Computed values

We ran r2SCAN+rVV10//rev-vdW-DF2 on the reaction N2* → 2 N* on Si-terminated tetragonal MoSi2(112) precovered with 16.9 Si per nm² (1.24 nm² cell) (remark: not checked against measurements; the surface itself rearranges; the layer rearranges into a lower form than its reference; the layer has a lower arrangement that the search missed) and found that its reaction energy (each species adsorbed separately) is -1.57 eV. We ran r2SCAN+rVV10 on the reaction Cl* + H* → HCl(g) (recombinative desorption) at neighbouring atoms of two dimers in one row (Si-Cl and Ge-H) on otherwise H-covered Si(001)-2×1 (2.36 nm² cell) (remark: not checked against measurements) and found that its reaction energy (to the separated products) is 2.86 eV, its reaction energy (to the adsorbed products, before desorption) is 2.67 eV and its desorption energy of the gaseous product is 0.19 eV. When the dissociation of adsorbed AlH2(acac) into adsorbed AlH2 and adsorbed acac on Al/Sc-terminated Al3Sc(111) (acac: acetylacetonate) is calculated with RPBE//rev-vdW-DF2 (remark: this method puts whole depositions too far uphill), the reaction energy (each species adsorbed separately) is -0.49 eV. When the reaction W(CH3)2* + H* → W(CH3)* + CH4* on W(110) is calculated with optB88-vdW//rev-vdW-DF2 (remark: this method puts whole depositions too far uphill), the reaction energy (each species adsorbed separately) is 0.98 eV. When the reaction [C5H7O2]* + Ru(tmm)(CO)3 → [C5H7O2]Ru(tmm)(CO)2* + CO (Ru(tmm)(CO)3 = tricarbonyl(trimethylenemethane)ruthenium) at a full inhibitor layer of acetylacetone (enol) (bound by Hacac → C5H7O2* + ½ H2; 2.7 per nm²), less one molecule per cell, on clean (0001) facet of Co (1.47 nm² cell) is calculated with r2SCAN+rVV10 (remark: not checked against measurements; other bonds change too), the reaction energy (from the separated reactants to the adsorbed products) is -1.02 eV and the reaction energy (from the separated reactants to the separated products) is -0.27 eV. We ran optB88-vdW//r2SCAN+rVV10 on the reaction O-H* + Ru(acac)3 → O-Ru(acac)2* + Hacac (Ru(acac)3 = tris(acetylacetonato)ruthenium) at a full inhibitor layer of (dimethylamino)trimethylsilane (bound by SiMe3(NMe2) + H* → SiC3H9* + C2H7N; 2.8 per nm²), less one molecule per cell, on amorphous SiO2 with 4.1 OH/nm² (1.45 nm² cell) (remark: not checked against measurements; one patch of a glass that a learned potential made; the slab has a lower form) and found that its reaction energy (from the separated reactants to the adsorbed products) is -0.32 eV and its reaction energy (from the separated reactants to the separated products) is 0.28 eV. We ran RPBE//rev-vdW-DF2 on the conversion of adsorbed CH3C(CH)C(CH3)CHO and adsorbed oxygen into adsorbed CH3C(C)C(CH3)CHO and adsorbed OH on Ru(10-15) (remark: not checked against measurements) and found that its reaction energy (each species adsorbed separately) is -0.41 eV. We ran r2SCAN+rVV10 on the reaction Cl* + H* → HCl(g) (recombinative desorption) at two neighbouring atoms of a step's edge (Si-Cl and Si-H) on H-covered 4H-SiC(000-1) with bilayer steps, apart from the reacting sites (2.62 nm² cell) (remark: not checked against measurements) and found that its reaction energy (to the separated products) is 4.14 eV. When the reaction SiH2Cl* → SiH2* + Cl* (decomposition of an adsorbed fragment; the group's Cl moves to a surface Si atom that is three or more bonds from its site, and its Si atom bonds to a surface Si atom that is two bonds from its site) at the two atoms of one dimer (Si-SiH2Cl and Si-Cl) on otherwise clean 2×1-reconstructed Si(001) under an in-plane strain of +1.5% (2.44 nm² cell) is calculated with RPBE//r2SCAN+rVV10 (remark: not checked against measurements; a bare dimer is flat rather than buckled in some state; on this stretched face a flat dimer may be lower; the path was followed in a higher electronic state), the reaction energy is -0.28 eV. We ran RPBE//rev-vdW-DF2 on the reaction Al(C2H5)2* + TiI4* → Al(C2H5)2I* + TiI3* on Al-terminated Al3Ti(110) (remark: this method puts whole depositions too far uphill) and found that its reaction energy (each species adsorbed separately) is 0.03 eV. We ran RPBE//rev-vdW-DF2 on *CHOH → *HCO + *H on theta-CuAl2(001) (Al-terminated) (remark: not checked against measurements) and found that its reaction energy (each species adsorbed separately) is -0.45 eV. When the reaction Pt(MeCp)(CH2)(CH3)2* → Pt(MeCp)(CH3)2* + CH2* on Si-terminated PtSi(011) (axes b < a < c) is calculated with RPBE//rev-vdW-DF2 (remark: this method puts whole depositions too far uphill), the reaction energy (each species adsorbed separately) is -0.20 eV. We ran r2SCAN+rVV10 on the reaction Hf(NMe2)4 → HfC8H24N4(H)* (in which the surface's O-H bond parts, with what it took from the surface in brackets; Hf(NMe2)4 = tetrakis(dimethylamido)hafnium) at a full inhibitor layer of methanesulfonic acid (bound by MeSO3H + OH* → CH3SO3* + H2O; 4.2 per nm²), less one molecule per cell, on amorphous HfO2 with 6.7 OH/nm² (1.19 nm² cell) (remark: not checked against measurements; one patch of a glass that a learned potential made; the reference layer relaxed to a lower form) and found that its reaction energy (from the separated reactants to the adsorbed products) is -1.31 eV. When the reaction MoCp2(NH)* → MoCp2* + NH* on Mo/N-terminated β-Mo2N(001) is calculated with optB88-vdW//rev-vdW-DF2 (remark: this method puts whole depositions too far uphill; the program warned about an electronic state), the reaction energy (each species adsorbed separately) is -0.39 eV. We ran optB88-vdW//rev-vdW-DF2 on the surface reaction CO2_ads → CO_ads + O_ads on Ir(111) with 9.7 × 10¹⁴ cm⁻² of preadsorbed O (1.03 nm² cell) (remark: not checked against measurements; the layer rearranges into a higher form than its reference, and a lower one may exist; the search may have missed a lower arrangement of the layer) and found that its reaction energy (each species adsorbed separately) is 1.17 eV. When CH3CH(CH3)NC(CH3)NC(CH2)CH3(ads) → CH3CH(CH3)NC(CH3)NC(CH)CH3(ads) + H(ads) on NiAl(110) with mixed Al/Ni termination is calculated with rev-vdW-DF2 (remark: not checked against measurements), the reaction energy (each species adsorbed separately) is -0.14 eV. We ran rev-vdW-DF2//r2SCAN+rVV10 on the reaction [C6H6N]* + MoO2Cl2 → Cl* + [C6H6N]MoO2Cl at a full inhibitor layer of aniline (bound by aniline → C6H6N* + ½ H2; 4.5 per nm²) on clean (100)-oriented TiN surface (1.78 nm² cell) (remark: not checked against measurements) and found that its reaction energy (from the separated reactants to the separated products) is -0.06 eV. We ran r2SCAN+rVV10//rev-vdW-DF2 on cyclo[CH2CH2CH2CHCH](ads) → cyclo[CH2CH2CHCHCH](ads) + H(ads) over Si-terminated Mo3Si (110) (remark: not checked against measurements) and found that its reaction energy (each species adsorbed separately) is 0.26 eV. When the surface reaction Ta(NH)Cl2(a) → TaNCl2(a) + H(a) on the N termination of ε-TaN(10-11) is calculated with optB88-vdW//rev-vdW-DF2 (remark: this method puts whole depositions too far uphill), the reaction energy (each species adsorbed separately) is -0.74 eV. When the etch step HF(g) → F (on 2 In) + H (on 1 O) (HF splitting its H-F bond, starting over In and O) on bare (111) surface of cubic bixbyite In2O3 (1.78 nm² cell) is calculated with r2SCAN+rVV10 (remark: not checked against measurements), the reaction energy (from the separated reactants to the product) is -2.16 eV. We ran optB88-vdW//r2SCAN+rVV10 on the reaction [C4H9O]* + Ru(tmm)(CO)3 → [C4H9O]Ru(tmm)(CO)2* + CO (Ru(tmm)(CO)3 = tricarbonyl(trimethylenemethane)ruthenium) at a full inhibitor layer of butanal (bound by butanal + H* → C4H9O*; 3.0 per nm²), less one molecule per cell, on hydroxylated monoclinic ZrO2 (-111) surface with a bridging OH density of 4.5 nm⁻² (1.33 nm² cell) (remark: not checked against measurements) and found that its reaction energy (from the separated reactants to the adsorbed products) is 0.41 eV. We ran r2SCAN+rVV10 on the reaction Ru(chd)(CO)3 → Ru(chd)(CO)2* + CO* (Ru(chd)(CO)3 = tricarbonyl(1,3-cyclohexadiene)ruthenium) on clean (110) facet of Mo (1.12 nm² cell) (remark: not checked against measurements) and found that its reaction energy (from the separated reactants to the adsorbed products) is -5.81 eV. When the reaction MoCl5 → MoCl4* + Cl* at a full inhibitor layer of bis(dimethylamino)dimethylsilane (bound by SiMe2(NMe2)2 + H* → SiC4H12N* + C2H7N; 2.0 per nm²) on amorphous TiO2 with 4.1 OH/nm² (1.46 nm² cell) is calculated with r2SCAN+rVV10 (remark: not checked against measurements; in the adsorbed product the ligand only bridges to the surface; one patch of a glass that a learned potential made), the reaction energy (from the separated reactants to the adsorbed products) is -0.83 eV. We ran rev-vdW-DF2 on the reaction CH2CN* → CHCN* + H* on Ni(111) (remark: not checked against measurements) and found that its reaction energy (each species adsorbed separately) is 0.12 eV.